With DFT-PBEsol, we obtain for intermetallic TaMn (space group Pm3̄m, No. 221) an elastic constant C44 of 86.84 GPa, a Poisson's ratio (Hill average) of 0.305, a longitudinal speed of sound in a polycrystal of 5.432 km/s, a transverse speed of sound in a polycrystal of 2.878 km/s and an elastic Debye temperature of 398.7 K.
With r2SCAN+rVV10, we obtain for intermetallic Mg₂ZnIn (space group Cmmm, No. 65) a volume of 20 Å³/atom.
Calculations on In₂GaNSb₂ (space group P3m1, No. 156) ((112̄0) biaxial strain, ε = +3%) with DFT (r2SCAN) yield a Drude plasma energy (mean over directions) of 2.001 eV, a resistivity times mean free path, ρλ (mean over directions) of 71.14 10⁻¹⁶ Ω m², an energy relative to the unstrained cell of 12.76 meV/atom and a mean in-plane stress, positive in tension of 2.424 GPa.
With GW (G0W0@r2SCAN), we obtain for KMgCdInSe₂S₂ (space group C2, No. 5) a calculated band gap of 2.9 eV.
With DFT-PBEsol, we obtain for LuAg2In (space group Fm-3m) an electron-phonon coupling constant λ of 0.374 and an electrons' mean free path at 300 K of 8.624 nm.
Calculations on gamma''-NbNi₃ (uniaxial ε_[110] = +1%, ε⊥ = 0) with DFT (r2SCAN) yield a mean distance to the nearest neighbour of 2.550 Å, a shortest distance from Ni to its first shell of neighbours of 2.550 Å and a longest distance from Ni to its first shell of neighbours of 2.592 Å.
With r2SCAN+SOC, we obtain for BaMgAsBr (space group P4/nmm, No. 129) a mean electron mass of 0.34 m_e.
Calculations on intermetallic Cs₄Au₃Ag (space group Pmm2, No. 25) with hybrid DFT (HSE06) yield an energy of formation of -0.2 eV/atom.
Calculations on In₄GaAs₂Bi₃ (space group R3m, No. 160) with DFT (r2SCAN) (remark: doubtful; metallic, and in good metals electrons carry most of the heat; the lattice part leaves out scattering by electrons, so may be too high) yield a mean lattice thermal conductivity at 300 K of 3.195 W/(m K), a lattice thermal conductivity along the c axis at 300 K of 1.945 W/(m K) and a mean lattice thermal conductivity at 300 K with a single isotope of each element of 3.200 W/(m K).
With HISS+SOC, we obtain for In₇N₃Sb₄ (space group R3, No. 146) (at 2 GPa) (remark: doubtful) a calculated smallest direct gap of 0.373 eV.
Calculations on intermetallic Mg₆AlSn (space group P4/mmm, No. 123) with LAK yield an energy of formation of 0.0 eV/atom.
With hybrid DFT (HSE06), we obtain for intermetallic Pt₈NiAu (space group P4/m, No. 83) (remark: doubtful) a transverse speed of sound in a polycrystal of 1.941 km/s and an elastic Debye temperature of 262.5 K.